Simulation summary

Within r2SCAN on HSE06 geometries, a vacancy of O next to a vacancy of Si in alpha-quartz SiO2 (P3221) (charge -1, spin 1/2, about C1 symmetry, nucleus: Si with 4 O at 1.60 to 1.65 Å, 3.74 Å from the atom with the most spin) is found to have a ∫(ρ↑ − ρ↓) dV over the atom's Voronoi cell of 0.008 electrons. Within HSE06, interstitial N in 3C-SiC (F-43m) (3C polytype, charge 0, spin 1/2, about C2v symmetry, nucleus: Si with 1 N at 1.70 Å and 3 C at 1.85 to 1.90 Å, 2.52 Å from the atom with the most spin, mean of 2 alike) is found to have a ∫(ρ↑ − ρ↓) dV over the atom's Voronoi cell of 0.021 electrons, an atomic s spin population ρ_s (PAW sphere) of 0.008 electrons, a site-projected net spin of p character (PAW sphere) of 0.009 electrons and a N_d↑ − N_d↓ in the atom's PAW sphere of 0.006 electrons. Zn on Si's site next to interstitial Cu in diamond cubic Si (Fd-3m) (charge +1, spin 1, about C3v symmetry, nucleus: Si with 4 Si at 2.36 to 2.37 Å, 3.79 Å from the atom with the most spin, mean of 6 alike) was studied in HSE06 (remark: the ground state is unsure; probably depends on the cell's size), where its ∫(ρ↑ − ρ↓) dV over the atom's Voronoi cell equals 0.031 electrons, its atomic s spin population ρ_s (PAW sphere) equals 0.001 electrons, its site-projected net spin of p character (PAW sphere) equals 0.014 electrons and its N_d↑ − N_d↓ in the atom's PAW sphere equals 0.001 electrons. Within DD-PBE0 on HSE06 geometries, P on Si's site in β-Si3N4 (P63/m) (charge -2, spin 1/2, about C1 symmetry, nucleus: P with 2 N at 1.73 to 1.76 Å, part of the defect and with the most spin) (remark: this charge is never the stable one) is found to have a ∫(ρ↑ − ρ↓) dV over the atom's Voronoi cell of 0.574 electrons. Interstitial fluorine next to interstitial fluorine in bixbyite indium(III) oxide (charge -1, spin 1/2, about C1 symmetry, nucleus: F with 2 In at 2.12 to 2.16 Å and 1 O at 2.31 Å, part of the defect, 2.31 Å from the atom with the most spin) was studied in r2SCAN on HSE06 geometries, where its ∫(ρ↑ − ρ↓) dV over the atom's Voronoi cell equals 0.066 electrons. Within DD-PBE0 on HSE06 geometries, a native hafnium interstitial in monoclinic hafnia (charge +3, spin 1/2, about C1 symmetry, nucleus: Hf with 7 O at 2.02 to 2.38 Å and 1 Hf at 2.56 Å, part of the defect and with the most spin) is found to have a ∫(ρ↑ − ρ↓) dV over the atom's Voronoi cell of 0.356 electrons. Substitutional oxygen on the nitrogen site next to interstitial hydrogen in w-aluminum nitride (charge +1, spin 1/2, about Cs symmetry, nucleus: Al with 4 N at 1.88 to 1.90 Å, 3.96 Å from the atom with the most spin, mean of 2 alike) was studied in r2SCAN on HSE06 geometries (remark: this charge is never the stable one), where its ∫(ρ↑ − ρ↓) dV over the atom's Voronoi cell equals 0.014 electrons. Within HSE06, substitutional iron on the hafnium site in ordered Hf₀.₅Zr₀.₅O₂ (Pc, monoclinic) (polar orthorhombic phase, Hf and Zr in alternate (001) planes, charge -1, spin 5/2, about C1 symmetry, nucleus: Zr with 7 O at 2.02 to 2.29 Å, 3.59 Å from the atom with the most spin) is found to have a ∫(ρ↑ − ρ↓) dV over the atom's Voronoi cell of 0.007 electrons, an atomic s spin population ρ_s (PAW sphere) of 0.002 electrons, a site-projected net spin of p character (PAW sphere) of 0.001 electrons and a N_d↑ − N_d↓ in the atom's PAW sphere of 0.005 electrons. Within DD-PBE0 on HSE06 geometries, an oxygen monovacancy in tetragonal rutile stannic oxide (charge +1, spin 1/2, about C2v symmetry, nucleus: Sn with 5 O at 1.98 to 2.04 Å, 3.98 Å from the atom with the most spin) is found to have a ∫(ρ↑ − ρ↓) dV over the atom's Voronoi cell of 0.098 electrons. Within DD-PBE0 on HSE06 geometries, Ge on Si's site in Si2N2O (Cmc21) (charge -1, spin 1/2, about C1 symmetry, nucleus: Si with 1 O at 1.64 Å and 3 N at 1.67 to 1.73 Å, 3.01 Å from the atom with the most spin) (remark: this charge is never the stable one) is found to have a ∫(ρ↑ − ρ↓) dV over the atom's Voronoi cell of 0.008 electrons. Substitutional phosphorus on the aluminum site in α-aluminum oxide (R3̄c, rhombohedral) (charge +1, spin 1/2, about C3 symmetry, nucleus: P with 3 O at 1.64 Å, part of the defect and with the most spin) was studied in DD-PBE0 on HSE06 geometries (remark: this charge is never the stable one), where its ∫(ρ↑ − ρ↓) dV over the atom's Voronoi cell equals 0.477 electrons. Substitutional boron on the silicon site next to a silicon monovacancy in zinc-blende Si₀.₅Ge₀.₅ (an ordered alloy, charge 0, spin 1/2, about Cs symmetry, nucleus: Si with 4 Ge at 2.40 to 2.41 Å, 2.41 Å from the atom with the most spin, mean of 2 alike) was studied in HSE06, where its ∫(ρ↑ − ρ↓) dV over the atom's Voronoi cell equals 0.046 electrons, its atomic s spin population ρ_s (PAW sphere) equals 0.001 electrons, its site-projected net spin of p character (PAW sphere) equals 0.011 electrons and its N_d↑ − N_d↓ in the atom's PAW sphere equals 0.003 electrons. Within PBEsol on HSE06 geometries, a vacancy of Hf in HfSiO4 (I41/amd) (charge -1, spin 1/2, about C1 symmetry, nucleus: Si with 4 O at 1.58 to 1.66 Å, 3.24 Å from the atom with the most spin) (remark: this charge is never the stable one) is found to have a ∫(ρ↑ − ρ↓) dV over the atom's Voronoi cell of -0.001 electrons. Substitutional carbon on the oxygen site next to an oxygen monovacancy in m-zirconium dioxide (charge +1, spin 1/2, on the O site with 4 Zr at a mean 2.21 Å and the O site with 3 Zr at a mean 2.09 Å, about C1 symmetry, nucleus: Zr with 6 O at 2.06 to 2.32 Å and 1 C at 2.39 Å, 2.39 Å from the atom with the most spin) was studied in r2SCAN on HSE06 geometries (remark: this charge is never the stable one), where its ∫(ρ↑ − ρ↓) dV over the atom's Voronoi cell equals 0.027 electrons.